DFT results

AuBaO₂(112̄0) slab in P6₃/mmc, no. 194, 4.2 Å film by r2SCAN+D3(BJ) → E_surf 0.5 J/m²
Ti3Al in P63/mmc, (10-11) surface, 16.8 Å film by r2SCAN → E_surf 2.3 J/m²
CaGe₂Rh₂(100) slab in P4/nmm, no. 129, 8.4 Å film by PBEsol → E_surf 1.3 J/m²
Cu₂PdY₃(101) slab in P4/mmm, no. 123, 9.8 Å film by SCAN+rVV10 (remark: doubtful: it includes the strain energy of another functional's geometry) → E_surf 1.6 J/m²
CdO₄Zn₃(100) slab in I4̄2m, no. 121, 7.0 Å film by SevenNet-l3i5 (machine-learned potential) → E_surf 1.7 J/m²
Mg2SnSiAs4 in I-4, (100) surface, 9.0 Å film by HSE06 → E_surf 0.8 J/m²
GeO₄Si(010) slab in Cmmm, no. 65, 9.2 Å film by PBEsol+D3(BJ) (remark: doubtful: it includes the strain energy of another functional's geometry) → E_surf 1.7 J/m²
CsTl2NbTe4 in I-42m, (001) surface, 18.0 Å film by PBEsol → E_surf 0.1 J/m²
CrTi₂Zn(110) slab in P4/mmm, no. 123, 10.8 Å film by HSE06 (remark: doubtful: it includes the strain energy of another functional's geometry) → E_surf 2.4 J/m²
ZrAgAl in Cmcm, (100) surface, 9.3 Å film by HSE06 (remark: doubtful: it includes the strain energy of another functional's geometry) → E_surf 1.6 J/m²
InLa₆Zn(100) slab in I4/mmm, no. 139, 13.2 Å film by r2SCAN+SOC (remark: doubtful: it includes the strain energy of another functional's geometry) → E_surf 0.7 J/m²
CuMgP(112̄0) slab in P6₃mc, no. 186, 5.9 Å film by PBEsol (remark: doubtful: the cells may differ in a second way, such as a distortion that only some of them made, so their differences needn't come from the stated change) → E_surf 1.0 J/m²
LaPdAg2In4 in R-3m, (10-10) surface, 5.4 Å film by PBEsol → E_surf 0.8 J/m²
Se₄Ti₃(010) slab in C2/m, no. 12, 8.7 Å film by HSE06 (remark: doubtful: it includes the strain energy of another functional's geometry) → E_surf 0.7 J/m²
Cu₃Pd₃Pt(101̄1) slab in R3̄, no. 148, 11.0 Å film by r2SCAN+D3(BJ) (remark: doubtful: it includes the strain energy of another functional's geometry) → E_surf 2.4 J/m²
CHf₂Zn(101̄0) slab in P6₃/mmc, no. 194, 14.0 Å film by HSE06 (remark: doubtful: it includes the strain energy of another functional's geometry) → E_surf 2.2 J/m²
AgMnSe₂(112̄0) slab in R3m, no. 160, 5.5 Å film by PBEsol (remark: not the ground state) → E_surf 0.4 J/m²
clinopyroxene CaZnGe2O6 in C2/c, (001) surface, 7.9 Å film by HSE06 → E_surf 0.8 J/m²
Hf₃RhS₆(112̄0) slab in R3̄, no. 148, 6.1 Å film by PBEsol → E_surf 0.8 J/m²
ZrTi4 in I4/m, (110) surface, 13.9 Å film by HSEsol (remark: doubtful: it includes the strain energy of another functional's geometry) → E_surf 2.1 J/m²
HfIr₃Sc₂(110) slab in P4/mmm, no. 123, 4.4 Å film by PBEsol → E_surf 1.9 J/m²
Co₂MoPt(100) slab in I4̄m2, no. 119, 5.5 Å film by MACE-MPA-0 (machine-learned potential) → E_surf 2.5 J/m²
ScSnY(100) slab in P4/nmm, no. 129, 10.9 Å film by r2SCAN → E_surf 1.3 J/m²
Ag₂Au₃In₃(101̄1) slab in P6₃/mcm, no. 193, 11.0 Å film by PBEsol → E_surf 0.9 J/m²